Calculated properties

According to optB88-vdW, ordered TaW0.5Mo0.5Co4 (P3m1, #156) has a magnetic moment per atom of 0.3 μB/atom.
At the PBEsol+SOC level, Pd2Co (Immm, #71) (under biaxial strain of +2.25% in the (001) plane) shows a magnetic moment per atom of 0.9 μB/atom.
At the PBE+U level, Co2Cs2Si2O7 (Pnn2, #34) shows a magnetic moment per atom of 0.0 μB/atom.
At the DFT (PBEsol) level, MnSr2O3 (C2/c, #15) (under biaxial strain of +1% in the (001) plane) (remark: not the ground state) shows a magnetic moment per atom of 0.8 μB/atom.
According to DFT (PBEsol), Mn3CrMo4 (P4/mmm, #123) (remark: doubtful) has a magnetic moment per atom of 0.0 μB/atom.
According to hybrid DFT (HSE06), orthorhombic perovskite RuSrO3 has a magnetic moment per atom of 0.4 μB/atom. In the lab, it shows a saturation moment per atom of 0.28 μB (orthorhombic perovskite).
At the WC level, C15 Al2Pu (remark: not the ground state) shows a magnetic moment per atom of 1.8 μB/atom.
At the DFT (r2SCAN) level, ordered Cd0.5Hg0.5MnS2 (I-42m, #121) shows a magnetic moment per atom of 1.2 μB/atom.